Computed values

Eliashberg theory (on r2SCAN's linear response, with PBEsol's spin-orbit correction) gives tetragonal YAuIn2 [I4/mmm] a Sommerfeld coefficient γ (r2SCAN, SOC-corrected where applicable) of 4.05 mJ/(mol K²), a superconducting transition temperature from anisotropic Eliashberg theory in r2SCAN, including any correction for spin-orbit coupling of 0.3 K, an electron-phonon mass enhancement parameter λ of 0.42, a superconducting critical temperature Tc from the isotropic Eliashberg equations of 0.2 K, a defect-free London length λL calculated with r2SCAN, including the spin-orbit correction if any of 48 nm and a clean-limit coherence length (r2SCAN, with any SOC correction) of 3468 nm.

r2SCAN+rVV10 predicts that orthorhombic La3Ag11 [Immm] has a cell volume per atom of 21.7 Å³ per atom.